Calculated properties

- ordered In$_{0.8}$Ga$_{0.2}$P$_{0.4}$As$_{0.6}$ (space group C2): r2SCAN+D3(BJ)-ATM atomic volume 26 Å3/atom
- Ca$_2$Ag (space group Pnma): PBEsol atomic volume 32 Å3/atom
- In$_2$SbTe (space group P4/mmm): MACE-MPA-0 (machine-learned potential) atomic volume 30 Å3/atom
- ordered TlBr$_{0.8}$I$_{0.2}$ (space group C2/m): AM05 atomic volume 39 Å3/atom
- Ga$_6$Te$_3$S$_2$ (space group C2/m): PBEsol atomic volume 22 Å3/atom
- ordered Mo$_{0.5}$W$_{0.5}$Pt$_2$ (space group Pmmn): EAM (force field) atomic volume 16 Å3/atom
- PtCdAg$_3$ (space group Cm): PET-OMat-S (machine-learned potential) atomic volume 18 Å3/atom
- ordered Y$_2$Hf$_{0.5}$Zr$_{0.5}$C$_3$ (space group C2/m): PET-MAD-S 1.6 (machine-learned potential) atomic volume 15 Å3/atom